Simulation summary

r²SCAN+rVV10 run on a single Ti adatom on bare RuAl(110) (remark: this method missed its lab check on metal adatoms; the slab's magnetism may be an artefact) finished: adatom adsorption energy E_ads (gas-phase atom as zero, negative if bound) = -5.601 eV
GGA-PBEsol run on isolated W atom adsorbed on 1L-WS2 at +1.5% biaxial strain (remark: the same calculation in r2SCAN+rVV10 missed its lab check on metal adatoms; a closer site of lower spin may have been missed; the adatom is metastable, as it's lower once it enters or rearranges the surface) finished: adatom adsorption energy E_ads (gas-phase atom as zero, negative if bound) = -1.947 eV